| Crystal | System | Theory | Remark | Result |
|---|---|---|---|---|
| Co-for-Al substitution at the Σ9 (221)[11̄0] STGB of CsCl-type NiAl | one solute atom per 0.74 nm² | r2SCAN meta-GGA | not checked against measurements | min E_seg vs. substitutional solute in bulk NiAl (E_seg < 0: segregation favored) -0.21 eV |
| Zn at the Σ3 (111)[1-10] symmetric tilt grain boundary (coherent twin) in fcc Rh | substituting for Rh, 5.33 solute atoms per nm² | PBEsol + Landauer transport | the same calculation in r2SCAN missed its lab check on pure metals' clean boundaries; may not be converged | segregation-induced change in GB specific resistance 0.329 fΩ m²; RA 0.407 fΩ m²; R̄ 47.3 %; Landauer conductance per unit area 1.161 ×10¹⁵ S/m² |